DFT results

Crystal, System, Functional, Remark, "E_ads − E_ads(clean surface), positive if weaker [eV]"
CH3CH2O adsorbed on Rh(111) precovered with 1.9 (Cp) per nm², 1.57 nm² cell, r²SCAN+rVV10//rev-vdW-DF2, the same calculation in rev-vdW-DF2 missed its lab check on clean surfaces; the slab's lower magnetic state isn't used; the clean surface's cell may differ in width, 0.19
CH3O adsorbed on the (10-15) surface of Ru precovered with 1.2 chd per nm², "1.69 nm² cell, chd: 1,3-cyclohexadiene", RPBE//rev-vdW-DF2, the same calculation in rev-vdW-DF2 missed its lab check on clean surfaces; the clean surface's cell may differ in width, 0.22
NH2 adsorbed on Mo(110) precovered with 2.3 acac per nm², "1.75 nm² cell, acac: acetylacetonate", rev-vdW-DF2, this method missed its lab check on clean surfaces; the layer rearranges into a lower form than its reference; the clean surface's cell may differ in width, 0.17
atomic H adsorbed on Co/Si-terminated CoSi(100) precovered with 1.9 (Cp) per nm², 1.56 nm² cell, optB88-vdW//rev-vdW-DF2, the same calculation in rev-vdW-DF2 missed its lab check on clean surfaces; the clean surface's cell may differ in width, -0.06
"SiH3CH3/RhSi(011) (MnP-type, b < a < c setting, Si-terminated) with 12.6 Si/nm² preadsorbed", 1.58 nm² cell, r²SCAN+rVV10//rev-vdW-DF2, the same calculation in rev-vdW-DF2 missed its lab check on clean surfaces; the search may have missed a lower arrangement of the layer; it binds differently on the clean surface, 0.24
SiHCl3 on the Si-terminated (112) surface of tetragonal MoSi2 bearing 2.4 (CH3)3CN species per nm², 1.65 nm² cell, rev-vdW-DF2, this method missed its lab check on clean surfaces; the clean surface's cell may differ in width, 0.03
SiH3SiHSiH3 adsorbed on Ni/Si-terminated NiSi(111) precovered with 1.9 dmap per nm², "1.54 nm² cell, dmap: 1-dimethylamino-2-propoxide", RPBE//rev-vdW-DF2, the same calculation in rev-vdW-DF2 missed its lab check on clean surfaces; the layer has a lower arrangement that the search missed; the clean surface's cell may differ in width, 0.52
"WBr5 adsorbed on the I-precovered (5.6 nm⁻²), Si-terminated (112) surface of tetragonal WSi2", 1.24 nm² cell, rev-vdW-DF2, this method missed its lab check on clean surfaces; the surface itself rearranges; the layer has a lower arrangement that the search missed; may include a further rebuilding of the surface; it binds differently on the clean surface, 2.82
CH2OH adsorbed on the Ir(211) surface with 1.6 preadsorbed acetylacetonate ligands per nm², "1.82 nm² cell, acac: acetylacetonate", rev-vdW-DF2, this method missed its lab check on clean surfaces; an adsorbed state may be short-lived; the layer has a lower arrangement that the search missed; the search may have missed a lower arrangement of the layer; the clean surface's cell may differ in width, 0.05
"Si3H8 at Ni-terminated Ni2Si(100) (δ phase, b < a < c axis convention) precovered by 5.7 CO per nm²", 1.05 nm² cell, r²SCAN+rVV10//rev-vdW-DF2, "the same calculation in rev-vdW-DF2 missed its lab check on clean surfaces; the layer rearranges into a higher form than its reference, and a lower one may exist; it may split as it lands; an adsorbate has partly split", 2.26
atomic Cl adsorbed on Si-terminated CoSi2(111) precovered with 0.7 iPr-dad per nm², "1.49 nm² cell, iPr-dad: 1,4-diisopropyl-1,4-diazabutadiene", optB88-vdW//rev-vdW-DF2, the same calculation in rev-vdW-DF2 missed its lab check on clean surfaces; the clean surface's cell may differ in width, -0.13
adsorbed TaBr5 on the silicon-terminated (10-12) surface of TaSi2 already bearing 3.9 N(CH3)2 per square nanometer, 1.53 nm² cell, RPBE//rev-vdW-DF2, the same calculation in rev-vdW-DF2 missed its lab check on clean surfaces; it may split as it lands; an adsorbed state may be short-lived; it binds differently on the clean surface, 0.46
AlH(CH3)2 on Al/Ni-terminated NiAl(110) with 3.0 Me-amd nm⁻² preadsorbed, "1.64 nm² cell, Me-amd: N,N'-dimethylacetamidinate", r²SCAN+rVV10//rev-vdW-DF2, the same calculation in rev-vdW-DF2 missed its lab check on clean surfaces; the clean surface's cell may differ in width, 0.66
adsorbed NbBr5 on the silicon-terminated (10-12) surface of NbSi2 already bearing 6.5 CH3 per square nanometer, 1.53 nm² cell, r²SCAN+rVV10//rev-vdW-DF2, "the same calculation in rev-vdW-DF2 missed its lab check on clean surfaces; the surface itself rearranges; includes a transfer of charge that depends on the cell, and is probably overstated; it may split as it lands; an adsorbed state may be short-lived; may include a further rebuilding of the surface; it binds differently on the clean surface", 1.76
TiI4 adsorbed on a silicon-terminated C54 TiSi2(111) surface already carrying 8.8 CH3 per square nanometer, 1.36 nm² cell, rev-vdW-DF2, this method missed its lab check on clean surfaces; the surface itself rearranges; an adsorbed state may be short-lived; may include a further rebuilding of the surface; it binds differently on the clean surface, 0.88
AlH3(N(CH3)3) adsorbed on Al-terminated RuAl(100) precovered with 2.5 (EtCp) per nm², 1.61 nm² cell, RPBE//rev-vdW-DF2, "the same calculation in rev-vdW-DF2 missed its lab check on clean surfaces; the layer rearranges into a higher form than its reference, and a lower one may exist; the search may have missed a lower arrangement of the layer; the clean surface's cell may differ in width", 1.72
adsorbed Ta(CH3)3Cl2 on the aluminum-terminated (110) surface of Al3Ta already bearing 3.6 CH3CH(CH2)CH3 per square nanometer, 1.4 nm² cell, r²SCAN+rVV10//rev-vdW-DF2, the same calculation in rev-vdW-DF2 missed its lab check on clean surfaces; it binds differently on the clean surface, 0.05